Computed values

Ba<sub>2</sub>VO<sub>4</sub> in I4/mmm by r²SCAN+U -> density 6.10 g/cm³, energy above competing phases 21 meV/atom
Cr2Nb8O7 in I4/mmm by r²SCAN -> density 7.51 g/cm³, energy above competing phases 17 meV/atom, cohesive energy 6.42 eV/atom, states at Fermi level 0.26 per eV per atom
CsPbBi in P2<sub>1</sub>2<sub>1</sub>2<sub>1</sub> by r²SCAN -> density 6.29 g/cm³, energy above competing phases 47 meV/atom, cohesive energy 2.30 eV/atom
Ca<sub>3</sub>LaGaSb<sub>4</sub> in R3c by r²SCAN -> density 4.78 g/cm³, energy above competing phases 18 meV/atom, cohesive energy 3.67 eV/atom